Simulation summary

Ba₃Mg₂Zn [P4/mmm, #123] by HSE06 hybrid DFT => DOS near EF (about ±0.2 eV) 0.703 states/eV per atom, VRH shear modulus G 10.75 GPa, Hill-averaged Young's modulus 26.71 GPa, elastic constant C11 24.69 GPa, elastic constant C12 12.10 GPa, elastic constant C13 14.31 GPa